First-principles data

a free-standing (110) film of 8 cation layers cut from monoclinic (P21/c) Hf0.5Zr0.5O2 (Hf and Zr in alternate planes, with 1 NH3 taken up on each face per 38 Å² cell) was studied in r2SCAN+rVV10 (remark: not checked against measurements), where its surface stress along the 5.27 Å cell edge (tensile positive) equals -2.41 N/m, its surface stress ⊥ 5.27 Å cell edge (+ tensile, − compressive) equals 0.68 N/m and its abs. shear surface stress (along the 5.27 Å cell axis) equals 0.05 N/m.